crystal & symmetry & system & theory & result \\
\hline
tetragonal Ca(AsF6)2 & P-4m2 & - & r2SCAN+rVV10 & layer thickness between outermost atomic planes 7.15 angstrom; relaxation strain of the exfoliated layer 0.0 %; basal spacing of the crystal 7.47 angstrom; min. interlayer contact length 2.93 angstrom \\
monoclinic BiAsN(001) surface & Cm & top layer Bi, then As, from the bulk band edges & r2SCAN+rVV10 & E_vac − E_VBM 3.98 eV \\
tetragonal WMo2O6(110) surface & P4_2/mnm & top layer O, then 2 O & r2SCAN+U & sphere-integrated magnetic moment of the topmost molybdenum atoms 1.50 μ_B \\
tetragonal ordered MgTe0.2Se0.8 & I-4m2 & neutral magnesium vacancy (V_Mg), 4e (0, 0, 0.19), Mg-rich environment & r2SCAN+rVV10 & formation energy 4.39 eV \\